Relaxed structures from a DFT study of Al substituting for Co at the coincidence interface of B20 CoSi(001) with N-terminated TiN(111)

They can include metastable forms and reference structures, such as a clean host or a free molecule. Learned potentials proposed many of the starting structures, and made any amorphous part.

A slab (AlCo71N60Si72Ti45, net moment 3.4 μB), relaxed in r2SCAN with the first 54 atoms held:
249
Lattice="8.7644 0 0 -4.3822 13.1466 0 0 0 33.54" pbc="T T F"
Ti 0.09 1.75 12.358
Ti 4.493 4.379 12.439
Ti 5.977 6.956 12.363
Ti 0.124 12.297 12.391
Ti 3.074 1.722 12.526
Ti 6.015 1.684 12.485
Ti -1.369 4.309 12.524
Ti 1.597 4.384 12.499
Ti 3.064 6.923 12.493
Ti 0.034 7.047 12.517
Ti 1.582 9.596 12.526
Ti 4.477 9.56 12.533
Ti -2.784 12.291 12.535
Ti -1.312 9.662 12.608
Ti 3.059 12.15 12.653
N 1.532 2.603 13.435
N 5.948 5.239 13.408
N 1.576 13.132 13.424
N 3.077 0.031 13.474
N 4.574 2.638 13.506
N 7.462 2.602 13.509
N 3.011 5.203 13.504
N 0.084 5.272 13.478
N 4.559 7.703 13.53
N 0.142 0.105 13.58
N -1.406 7.953 13.558
N 3.033 10.432 13.644
N 0.186 10.664 13.57
N 1.567 7.877 13.677
N -2.846 10.471 13.704
Co 2.188 0.262 15.104
Si 5.294 2.733 15.118
Si 1.304 2.799 15.143
Si 5.327 7.133 15.095
Co -2.133 9.058 15.113
Co 2.132 9.245 15.105
Si 0.887 11.247 15.142
Co 6.234 0.248 15.21
Si -0.209 4.94 15.222
Co 2.172 4.979 15.244
Co 6.237 5.01 15.233
Si 1.281 7.085 15.272
Si -3.098 11.272 15.275
Si 8.546 0.301 15.36
Co 7.627 2.656 15.5
Co 3.392 11.308 16.004
Si 4.17 0.264 16.083
Si 4.188 4.735 16.123
Si -0.113 9.065 16.114
Si 4.215 9.076 16.132
Co -0.956 6.961 16.166
Co 3.294 2.582 16.253
Co 3.347 6.999 16.317
Co -1.056 11.274 16.318
N 0.123 0.024 6.53
N 3.042 0.029 6.528
N 5.965 0.027 6.524
N 1.583 2.664 6.504
N 4.502 2.664 6.503
N 7.426 2.664 6.5
N 0.124 5.307 6.514
N 3.04 5.306 6.512
N 5.964 5.308 6.503
N -1.338 7.937 6.53
N 1.583 7.933 6.539
N 4.5 7.936 6.535
N -2.802 10.552 6.549
N 0.122 10.551 6.544
N 3.043 10.549 6.551
Ti 1.579 0.948 7.275
Ti 4.505 0.946 7.271
Ti 7.428 0.948 7.271
Ti 0.123 3.584 7.259
Ti 3.043 3.585 7.263
Ti 5.963 3.585 7.252
Ti -1.339 6.214 7.279
Ti 1.581 6.213 7.294
Ti 4.503 6.211 7.279
Ti -2.804 8.832 7.311
Ti 0.123 8.832 7.309
Ti 3.042 8.834 7.322
Ti -1.34 11.458 7.305
Ti 1.583 11.461 7.308
Ti 4.502 11.457 7.323
N 0.121 1.746 8.816
N 3.043 1.746 8.82
N 5.965 1.742 8.814
N -1.342 4.373 8.8
N 1.583 4.372 8.813
N 4.5 4.381 8.802
N 0.119 7.016 8.837
N 3.034 7.013 8.837
N 5.969 7.018 8.82
N 0.124 12.253 8.841
N 3.047 12.253 8.844
N -1.337 9.642 8.858
N 1.577 9.634 8.869
N 4.504 9.641 8.857
N -2.802 12.256 8.854
Ti 3.028 0.001 9.935
Ti 1.578 2.638 9.912
Ti 4.505 2.637 9.935
Ti 7.421 2.667 9.882
Ti 3.039 5.277 9.927
Ti 5.961 5.295 9.919
Ti 1.61 13.142 9.945
Ti 0.12 5.293 9.973
Ti -1.337 7.917 9.954
Ti 1.584 7.897 10.007
Ti 4.485 7.903 9.986
Ti -2.806 10.497 10.019
Ti 0.127 10.522 9.97
Ti 3.053 10.498 10.022
Ti -4.267 13.121 9.984
N 0.106 3.503 11.142
N 5.97 3.495 11.139
N 1.592 0.864 11.187
N 4.505 0.899 11.166
N 7.428 0.865 11.156
N 3.038 3.497 11.169
N -1.325 6.145 11.161
N 1.56 6.132 11.203
N 4.488 6.109 11.163
N -2.799 8.779 11.224
N 0.11 8.781 11.246
N -1.351 11.396 11.216
N 1.608 11.384 11.21
N 3.036 8.73 11.258
N 4.5 11.371 11.272
Co 1.009 1.594 17.076
Co 5.559 1.697 17.28
Si 6.506 3.891 17.302
Si 1.959 3.913 17.408
Co 1.144 6.014 17.408
Si -2.33 8.254 17.446
Co -3.235 10.38 17.394
Co 1.186 10.423 17.412
Si 2.046 12.642 17.382
Si -2.401 12.691 17.406
Co 5.551 6.049 17.46
Si 2.023 8.309 17.488
Si 7.749 1.695 18.06
Si -0.957 6.025 18.231
Si 3.408 1.666 18.256
Co 4.33 3.82 18.326
Si 3.412 6.057 18.329
Si -0.956 10.438 18.341
Si 3.386 10.485 18.254
Co -0.092 12.607 18.334
Co 4.275 12.585 18.308
Co -0.116 3.78 18.35
Co -0.089 8.191 18.352
Co 4.299 8.22 18.367
Co 6.48 0.381 19.544
Co 2.061 0.376 19.569
Si 1.199 2.478 19.608
Si 5.617 2.482 19.593
Co 2.075 4.723 19.585
Co 6.478 4.722 19.556
Co -2.3 9.124 19.613
Co 2.082 9.142 19.622
Si -3.173 11.277 19.648
Si 1.22 11.288 19.648
Si 1.215 6.874 19.661
Si 5.61 6.88 19.667
Si 8.598 0.329 20.432
Si 4.224 0.323 20.453
Co 3.345 2.541 20.48
Co 7.723 2.557 20.488
Si -0.154 4.687 20.46
Si 4.23 4.68 20.46
Co -1.027 6.918 20.518
Co 3.354 6.929 20.523
Si -0.158 9.072 20.486
Si 4.221 9.089 20.482
Co -1.028 11.327 20.524
Co 3.354 11.33 20.509
Co 1.165 1.632 21.782
Co 5.551 1.635 21.772
Si 2.025 3.86 21.819
Si 6.421 3.862 21.84
Co 1.162 6.012 21.794
Co 5.549 6 21.789
Si -2.346 8.254 21.847
Si 2.033 8.261 21.844
Co -3.219 10.405 21.796
Co 1.161 10.411 21.792
Si -2.35 12.646 21.839
Si 2.039 12.653 21.83
Si 3.408 1.682 22.645
Si 7.789 1.678 22.636
Si 3.405 6.062 22.64
Si 3.403 10.454 22.648
Co -0.109 3.819 22.703
Co 4.27 3.809 22.69
Si -0.978 6.058 22.654
Co -0.111 8.205 22.712
Co 4.274 8.205 22.711
Si -0.977 10.449 22.656
Co -0.104 12.601 22.706
Co 4.273 12.6 22.704
Co 2.115 0.375 23.992
Co 6.474 0.381 23.99
Si 1.216 2.496 24.041
Co 2.087 4.745 23.962
Co 6.474 4.746 23.993
Si 1.207 6.897 24.046
Co -2.285 9.127 23.99
Co 2.098 9.137 23.985
Si -3.174 11.277 24.047
Si 1.208 11.283 24.047
Si 5.584 2.51 24.064
Si 5.592 6.894 24.067
Si -0.148 4.694 24.846
Si 4.214 4.717 24.788
Si 4.236 0.313 24.872
Si 8.605 0.302 24.868
Co 7.743 2.516 24.87
Co 3.36 2.587 24.937
Co -1.043 6.904 24.894
Co 3.346 6.918 24.874
Si -0.162 9.064 24.866
Si 4.223 9.077 24.857
Co -1.039 11.295 24.869
Co 3.341 11.305 24.869
Co 1.195 10.37 26.144
Co 1.201 1.592 26.162
Co 5.557 1.647 26.202
Co 5.501 5.915 26.188
Co 1.205 5.998 26.152
Co -3.186 10.359 26.151
Si 2.011 3.856 26.307
Si 6.566 3.869 26.322
Si -2.306 8.205 26.433
Si 2.074 8.255 26.416
Si -2.327 12.551 26.41
Si 2.074 12.612 26.418
Co -0.099 3.781 26.991
Co -0.121 8.159 26.994
Co 4.273 8.196 26.994
Si -0.949 10.352 27.03
Si 3.429 10.385 27.031
Co -0.117 12.506 26.973
Co 4.253 12.545 26.993
Si 3.34 1.443 27.082
Si 7.826 1.611 27.063
Si -0.934 5.992 27.07
Si 3.356 6.116 27.069
Al 4.351 3.694 27.271

A slab (AlCo71N60Si72Ti45, net moment 2.7 μB), relaxed in r2SCAN with the first 54 atoms held:
249
Lattice="8.7644 0 0 -4.3822 13.1466 0 0 0 33.54" pbc="T T F"
Ti 0.09 1.75 12.358
Ti 4.493 4.379 12.439
Ti 5.977 6.956 12.363
Ti 0.124 12.297 12.391
Ti 3.074 1.722 12.526
Ti 6.015 1.684 12.485
Ti -1.369 4.309 12.524
Ti 1.597 4.384 12.499
Ti 3.064 6.923 12.493
Ti 0.034 7.047 12.517
Ti 1.582 9.596 12.526
Ti 4.477 9.56 12.533
Ti -2.784 12.291 12.535
Ti -1.312 9.662 12.608
Ti 3.059 12.15 12.653
N 1.532 2.603 13.435
N 5.948 5.239 13.408
N 1.576 13.132 13.424
N 3.077 0.031 13.474
N 4.574 2.638 13.506
N 7.462 2.602 13.509
N 3.011 5.203 13.504
N 0.084 5.272 13.478
N 4.559 7.703 13.53
N 0.142 0.105 13.58
N -1.406 7.953 13.558
N 3.033 10.432 13.644
N 0.186 10.664 13.57
N 1.567 7.877 13.677
N -2.846 10.471 13.704
Co 2.188 0.262 15.104
Si 5.294 2.733 15.118
Si 1.304 2.799 15.143
Si 5.327 7.133 15.095
Co -2.133 9.058 15.113
Co 2.132 9.245 15.105
Si 0.887 11.247 15.142
Co 6.234 0.248 15.21
Si -0.209 4.94 15.222
Co 2.172 4.979 15.244
Co 6.237 5.01 15.233
Si 1.281 7.085 15.272
Si -3.098 11.272 15.275
Si 8.546 0.301 15.36
Co 7.627 2.656 15.5
Co 3.392 11.308 16.004
Si 4.17 0.264 16.083
Si 4.188 4.735 16.123
Si -0.113 9.065 16.114
Si 4.215 9.076 16.132
Co -0.956 6.961 16.166
Co 3.294 2.582 16.253
Co 3.347 6.999 16.317
Co -1.056 11.274 16.318
Al 4.5 9.68 5.507
N 4.5 8.053 6.439
N 4.502 2.643 6.502
N 1.587 2.653 6.501
N 7.42 2.653 6.496
N 0.123 5.295 6.507
N 3.05 5.314 6.493
N 5.953 5.316 6.484
N -2.884 10.482 6.47
N 0.122 10.538 6.514
N 3.121 10.479 6.476
N -1.348 13.142 6.511
N 1.588 13.141 6.51
N -1.355 7.933 6.566
N 1.598 7.929 6.574
N -4.261 13.14 6.566
Ti 4.503 6.228 7.227
Ti 4.503 0.921 7.279
Ti 1.591 0.954 7.294
Ti 7.415 0.956 7.292
Ti 0.122 3.572 7.27
Ti 3.05 3.58 7.268
Ti 5.954 3.58 7.258
Ti -1.335 6.186 7.302
Ti 1.575 6.183 7.317
Ti 0.121 8.828 7.336
Ti -1.348 11.438 7.281
Ti 1.59 11.444 7.287
Ti -2.73 8.764 7.522
Ti 2.966 8.766 7.527
Ti 4.502 11.54 7.503
N 0.12 1.743 8.803
N 3.04 1.734 8.795
N 5.967 1.732 8.789
N -1.345 4.379 8.778
N 1.585 4.378 8.788
N 4.5 4.382 8.773
N 0.12 7.007 8.836
N 3.048 7.026 8.799
N 5.953 7.028 8.783
N -1.337 9.647 8.821
N 1.578 9.637 8.836
N -2.796 12.235 8.821
N 0.122 12.241 8.791
N 3.038 12.228 8.814
N 4.504 9.636 8.895
Ti 1.58 2.63 9.923
Ti 4.505 2.635 9.935
Ti 7.417 2.662 9.893
Ti 3.042 5.282 9.925
Ti 5.959 5.31 9.913
Ti -1.357 13.132 9.931
Ti 1.611 13.124 9.944
Ti 0.117 5.282 9.975
Ti -1.315 7.905 10
Ti 1.572 7.876 10.043
Ti 4.485 7.9 10.027
Ti 0.121 10.497 9.977
Ti -4.267 13.135 10.014
Ti -2.81 10.49 10.062
Ti 3.059 10.491 10.063
N 0.107 3.504 11.137
N 5.966 3.491 11.132
N 1.599 0.867 11.188
N 4.504 0.898 11.157
N 7.422 0.871 11.156
N 3.041 3.492 11.16
N -1.327 6.132 11.166
N 1.561 6.125 11.207
N 4.488 6.101 11.164
N -2.791 8.778 11.239
N -1.348 11.4 11.216
N 1.606 11.39 11.211
N 3.031 8.726 11.272
N 0.111 8.785 11.259
N 4.5 11.374 11.284
Co 1.008 1.595 17.076
Co 5.557 1.697 17.281
Si 6.505 3.891 17.303
Si 1.958 3.913 17.408
Co 1.143 6.013 17.409
Si -2.33 8.254 17.444
Co -3.235 10.38 17.393
Co 1.186 10.423 17.411
Si 2.046 12.643 17.381
Si -2.401 12.692 17.405
Co 5.55 6.048 17.46
Si 2.023 8.308 17.487
Si 7.748 1.696 18.061
Si -0.958 6.024 18.232
Si 3.407 1.667 18.256
Co 4.328 3.82 18.328
Si 3.411 6.057 18.331
Si -0.955 10.438 18.34
Si 3.386 10.485 18.253
Co -0.092 12.608 18.334
Co 4.275 12.586 18.308
Co -0.116 3.78 18.352
Co -0.088 8.189 18.351
Co 4.299 8.219 18.367
Co 6.479 0.383 19.543
Co 2.06 0.379 19.568
Si 1.198 2.48 19.611
Si 5.615 2.483 19.595
Co 2.075 4.722 19.587
Co 6.477 4.722 19.557
Co -2.299 9.124 19.609
Co 2.082 9.139 19.619
Si -3.172 11.278 19.645
Si 1.22 11.288 19.645
Si 1.215 6.872 19.663
Si 5.609 6.88 19.666
Si 8.597 0.331 20.432
Si 4.224 0.326 20.452
Co 3.343 2.545 20.483
Co 7.719 2.56 20.491
Si -0.155 4.685 20.463
Si 4.227 4.679 20.466
Co -1.027 6.916 20.517
Co 3.353 6.924 20.528
Si -0.156 9.069 20.483
Si 4.221 9.088 20.48
Co -1.028 11.326 20.52
Co 3.354 11.331 20.505
Co 1.161 1.634 21.781
Co 5.546 1.638 21.775
Si 2.028 3.862 21.834
Si 6.414 3.862 21.847
Co 1.164 6.006 21.797
Co 5.547 5.999 21.786
Si -2.344 8.254 21.841
Si 2.035 8.254 21.845
Co -3.218 10.406 21.79
Co 1.163 10.406 21.787
Si -2.352 12.648 21.835
Si 2.041 12.654 21.825
Si 3.405 1.686 22.645
Si 7.786 1.684 22.641
Si -0.974 10.447 22.648
Si 3.406 10.457 22.645
Co -0.112 3.818 22.708
Co 4.267 3.82 22.709
Si -0.976 6.052 22.653
Si 3.41 6.054 22.658
Co -0.108 8.201 22.708
Co 4.277 8.21 22.701
Co -0.102 12.598 22.69
Co 4.274 12.603 22.701
Co 2.105 0.377 23.987
Co 6.481 0.378 23.977
Si 1.2 2.496 24.046
Co 2.08 4.742 23.986
Co 6.467 4.748 23.987
Si 5.59 6.894 24.046
Co -2.281 9.133 23.977
Co 2.098 9.139 23.975
Si -3.17 11.284 24.042
Si 1.212 11.277 24.041
Si 5.577 2.517 24.073
Si 1.201 6.886 24.054
Si 4.245 0.294 24.834
Si 4.227 9.085 24.846
Si 8.613 0.311 24.869
Co 7.727 2.52 24.889
Co 3.34 2.567 24.922
Si -0.18 4.686 24.874
Si 4.2 4.681 24.898
Co -1.041 6.903 24.877
Co 3.337 6.94 24.854
Si -0.154 9.06 24.859
Co -1.032 11.287 24.856
Co 3.345 11.31 24.864
Co 5.533 5.963 26.142
Co -3.172 10.369 26.14
Co 1.211 10.358 26.14
Co 1.207 1.618 26.189
Co 5.564 1.614 26.169
Co 1.216 5.975 26.183
Si 1.998 3.841 26.283
Si 6.369 3.827 26.384
Si -2.293 8.222 26.406
Si 2.092 8.237 26.437
Si -2.315 12.563 26.396
Si 2.086 12.596 26.432
Co -0.104 12.502 26.932
Si 3.412 1.45 26.955
Co -0.177 3.782 27.006
Si -0.98 5.99 27.047
Si 3.435 6.11 27.029
Co -0.113 8.151 26.983
Co 4.296 8.211 26.975
Si -0.936 10.352 27.013
Si 3.445 10.386 27.024
Co 4.268 12.547 26.99
Si 7.795 1.589 27.052

A slab (Co72N60Si72Ti45, net moment 2 μB), relaxed in r2SCAN with the first 54 atoms held:
249
Lattice="8.7644 0 0 -4.3822 13.1466 0 0 0 33.54" pbc="T T F"
Ti 0.09 1.75 12.358
Ti 4.493 4.379 12.439
Ti 5.977 6.956 12.363
Ti 0.124 12.297 12.391
Ti 3.074 1.722 12.526
Ti 6.015 1.684 12.485
Ti -1.369 4.309 12.524
Ti 1.597 4.384 12.499
Ti 3.064 6.923 12.493
Ti 0.034 7.047 12.517
Ti 1.582 9.596 12.526
Ti 4.477 9.56 12.533
Ti -2.784 12.291 12.535
Ti -1.312 9.662 12.608
Ti 3.059 12.15 12.653
N 1.532 2.603 13.435
N 5.948 5.239 13.408
N 1.576 13.132 13.424
N 3.077 0.031 13.474
N 4.574 2.638 13.506
N 7.462 2.602 13.509
N 3.011 5.203 13.504
N 0.084 5.272 13.478
N 4.559 7.703 13.53
N 0.142 0.105 13.58
N -1.406 7.953 13.558
N 3.033 10.432 13.644
N 0.186 10.664 13.57
N 1.567 7.877 13.677
N -2.846 10.471 13.704
Co 2.188 0.262 15.104
Si 5.294 2.733 15.118
Si 1.304 2.799 15.143
Si 5.327 7.133 15.095
Co -2.133 9.058 15.113
Co 2.132 9.245 15.105
Si 0.887 11.247 15.142
Co 6.234 0.248 15.21
Si -0.209 4.94 15.222
Co 2.172 4.979 15.244
Co 6.237 5.01 15.233
Si 1.281 7.085 15.272
Si -3.098 11.272 15.275
Si 8.546 0.301 15.36
Co 7.627 2.656 15.5
Co 3.392 11.308 16.004
Si 4.17 0.264 16.083
Si 4.188 4.735 16.123
Si -0.113 9.065 16.114
Si 4.215 9.076 16.132
Co -0.956 6.961 16.166
Co 3.294 2.582 16.253
Co 3.347 6.999 16.317
Co -1.056 11.274 16.318
N 0.122 0.022 6.53
N 3.042 0.028 6.528
N 5.965 0.027 6.524
N 1.583 2.663 6.504
N 4.502 2.663 6.503
N 7.426 2.663 6.5
N 0.124 5.306 6.514
N 3.039 5.306 6.512
N 5.964 5.308 6.503
N -1.339 7.936 6.531
N 1.583 7.932 6.54
N 4.5 7.936 6.536
N -2.802 10.551 6.549
N 0.122 10.55 6.544
N 3.043 10.548 6.552
Ti 1.579 0.948 7.275
Ti 4.505 0.946 7.271
Ti 7.428 0.948 7.271
Ti 0.123 3.583 7.26
Ti 3.043 3.584 7.263
Ti 5.963 3.584 7.252
Ti -1.34 6.214 7.279
Ti 1.581 6.212 7.294
Ti 4.503 6.21 7.279
Ti -2.804 8.831 7.312
Ti 0.123 8.831 7.309
Ti 3.042 8.834 7.323
Ti -1.339 11.457 7.306
Ti 1.583 11.46 7.309
Ti 4.502 11.456 7.323
N 0.121 1.746 8.816
N 3.043 1.746 8.82
N 5.965 1.742 8.814
N -1.342 4.373 8.8
N 1.583 4.372 8.813
N 4.5 4.381 8.802
N 0.119 7.015 8.837
N 3.034 7.012 8.837
N 5.969 7.017 8.82
N 0.123 12.252 8.842
N 3.047 12.252 8.844
N -1.336 9.641 8.859
N 1.577 9.634 8.869
N 4.504 9.64 8.858
N -2.802 12.256 8.854
Ti 3.028 0.001 9.934
Ti 1.578 2.638 9.912
Ti 4.505 2.638 9.935
Ti 7.421 2.667 9.882
Ti 3.038 5.277 9.928
Ti 5.961 5.295 9.919
Ti 1.61 13.141 9.945
Ti 0.119 5.292 9.973
Ti -1.337 7.917 9.955
Ti 1.584 7.896 10.008
Ti 4.485 7.902 9.986
Ti -2.807 10.496 10.02
Ti 0.127 10.52 9.97
Ti 3.053 10.497 10.023
Ti -4.267 13.12 9.984
N 0.106 3.503 11.142
N 5.97 3.495 11.139
N 1.592 0.863 11.187
N 4.505 0.898 11.166
N 7.428 0.865 11.156
N 3.038 3.497 11.169
N -1.325 6.144 11.161
N 1.559 6.132 11.203
N 4.488 6.108 11.163
N -2.799 8.779 11.224
N 0.11 8.781 11.246
N -1.351 11.396 11.216
N 1.608 11.384 11.21
N 3.036 8.729 11.258
N 4.5 11.371 11.272
Co 1.008 1.594 17.076
Co 5.558 1.698 17.279
Si 6.506 3.892 17.303
Si 1.96 3.914 17.408
Co 1.144 6.014 17.409
Si -2.329 8.254 17.446
Co -3.235 10.38 17.394
Co 1.186 10.422 17.412
Si 2.046 12.642 17.381
Si -2.401 12.691 17.405
Co 5.551 6.049 17.459
Si 2.024 8.309 17.489
Si 7.749 1.697 18.059
Si -0.957 6.026 18.232
Si 3.408 1.667 18.256
Co 4.329 3.821 18.327
Si 3.412 6.059 18.331
Si -0.955 10.438 18.341
Si 3.386 10.485 18.254
Co -0.092 12.607 18.332
Co 4.275 12.585 18.307
Co -0.115 3.782 18.351
Co -0.087 8.191 18.352
Co 4.299 8.22 18.368
Co 6.48 0.381 19.541
Co 2.06 0.377 19.566
Si 1.199 2.481 19.608
Si 5.617 2.484 19.591
Co 2.076 4.725 19.585
Co 6.479 4.724 19.555
Co -2.299 9.125 19.611
Co 2.082 9.141 19.622
Si -3.173 11.278 19.646
Si 1.22 11.288 19.647
Si 1.216 6.874 19.664
Si 5.61 6.881 19.668
Si 4.223 0.323 20.45
Si 8.596 0.33 20.43
Co 3.343 2.546 20.479
Co 7.721 2.561 20.487
Si -0.153 4.689 20.462
Si 4.228 4.682 20.465
Co -1.026 6.921 20.52
Co 3.354 6.93 20.528
Si -0.157 9.072 20.487
Si 4.221 9.088 20.483
Co -1.028 11.326 20.523
Co 3.353 11.329 20.509
Co 1.157 1.635 21.776
Co 5.55 1.634 21.764
Si 2.032 3.865 21.833
Si 6.42 3.867 21.84
Co 1.163 6.01 21.799
Co 5.546 6.003 21.789
Si -2.345 8.256 21.848
Si 2.035 8.259 21.85
Co -3.222 10.405 21.793
Co 1.159 10.409 21.792
Si -2.354 12.647 21.831
Si 2.038 12.652 21.826
Si 3.407 1.684 22.635
Si 7.787 1.684 22.638
Co -0.108 3.823 22.705
Co 4.274 3.822 22.699
Si -0.974 6.061 22.655
Si 3.408 6.061 22.657
Co -0.107 8.211 22.714
Co 4.276 8.211 22.712
Si -0.978 10.453 22.658
Si 3.405 10.456 22.653
Co -0.106 12.599 22.698
Co 4.274 12.6 22.698
Co 2.094 0.376 23.974
Co 6.476 0.375 23.976
Si 1.204 2.51 24.047
Si 5.586 2.509 24.044
Co 2.095 4.751 23.981
Co 6.476 4.753 23.982
Co -2.288 9.139 23.987
Co 2.094 9.142 23.985
Si 1.205 6.892 24.056
Si 5.587 6.893 24.055
Si -3.18 11.28 24.051
Si 1.203 11.283 24.052
Si 4.219 0.311 24.86
Si 8.601 0.311 24.861
Co 3.339 2.536 24.868
Co 7.72 2.537 24.87
Si -0.162 4.689 24.866
Si 4.221 4.688 24.864
Co -1.043 6.917 24.878
Co 3.339 6.918 24.877
Si -0.163 9.074 24.87
Si 4.22 9.074 24.869
Co -1.044 11.305 24.875
Co 3.339 11.304 24.874
Co 1.198 1.605 26.148
Co 5.58 1.605 26.148
Co 1.199 5.985 26.155
Co 5.58 5.985 26.154
Co -3.185 10.372 26.154
Co 1.198 10.372 26.153
Si 2.07 3.838 26.414
Si 6.452 3.839 26.415
Si -2.314 8.224 26.416
Si 2.069 8.224 26.417
Si -2.313 12.607 26.416
Si 2.069 12.608 26.413
Si 3.438 1.608 27.033
Si 7.82 1.608 27.033
Co -0.124 3.779 26.989
Co 4.258 3.779 26.988
Si -0.944 5.987 27.039
Si 3.439 5.987 27.038
Co -0.125 8.163 26.993
Co 4.257 8.163 26.992
Si -0.945 10.374 27.038
Si 3.437 10.373 27.038
Co -0.125 12.548 26.988
Co 4.257 12.547 26.988
